substitutional S at the Zr site 1.1 Å below the Si-terminated ZrSi$_{2}$(021) surface, lattice parameters c < a < b, S relaxed off-site
functional: r2SCAN+rVV10 on rescaled rev-vdW-DF2 geometries
remark: the same calculation in rev-vdW-DF2 missed its lab check on pure metals; metastable, as the impurity lies lower away from the site
E$_{sub}$ (S from H$_{2}$S(g) − H$_{2}$(g), Zr to Zr(s)): 2.76 eV
ΔE$_{seg}$ (this site minus the equivalent site at 4.6 Å depth): -1.61 eV

amorphous Al$_{2}$O$_{3}$ with 7.2 OH groups/nm², C atom (bonded to 2 H, C and P) of intact adsorbed BuPO3H2, adsorbed at an areal density of 0.45/nm²
functional: PBEsol ΔSCF on r2SCAN+rVV10 geometries
remark: not checked against measurements; one small patch, and a learned potential made the glass; the surface is metastable, as it has a lower form
core-level C 1s binding-energy shift (relative to C bonded to 2 H, C and P in gaseous BuPO3H2): -0.20 eV

clean GaAs(001)-c(4×4)β, strained by −3.0% in its plane, neutral Si atom on Ga's site, in-plane supercell area 1.20 nm²
functional: r2SCAN+rVV10
avg. Si-host bond length (Si in atomic layer 3): 2.36 Å
mean length of the Si atom's bonds to the host in the fifth atomic layer: 2.36 Å
mean length of the Si atom's bonds to the host (in the seventh atomic layer): 2.36 Å
average Si–host bond length, ninth atomic layer: 2.37 Å

slab model of the orthorhombic Pca21 HfO$_{2}$ (010) surface (free-standing, 6 cation layers), polar axis c, 2×1 cell, bare, doped with 2 N for O and 1 O vacancy per 53 Å² cell, dopants in the outermost cation layer at the face with the higher vacuum level before doping
functional: r2SCAN+rVV10
remark: this method missed its lab check; the doped film is only metastable with the dopants in the middle; includes a rearrangement of a face with the dopants in the middle
segregation energy (mid-slab reference, negative values favourable): -0.156 eV per N